DFT results

[transition-state theory on r²SCAN+rVV10] otherwise clean silicon(001)-2×1, strained by +3.0% in-plane, reaction SiH2* → SiH* + H* (decomposition of an adsorbed fragment; the group's H moves to a surface Si atom that is bonded to its site) bridging neighbouring atoms of two dimers in one row (Si and Si), 2.51 nm² surface cell (remark: this method missed its lab check on barriers; a bare dimer is flat rather than buckled in some state; a state with two lone dangling bonds may have a lower, spin-polarized form; on this stretched face a flat dimer may be lower; the reference surface isn't in its lowest form): base-10 logarithm of the rate constant (s⁻¹) at 400 °C, with the start of the path as the reference state = 6.6, base-10 logarithm of the rate constant (s⁻¹) at 600 °C, with the start of the path as the reference state = 8.1, base-10 logarithm of the rate constant (s⁻¹) at 800 °C, with the start of the path as the reference state = 9.1, base-10 logarithm of the rate constant (s⁻¹) at 1000 °C, with the start of the path as the reference state = 9.8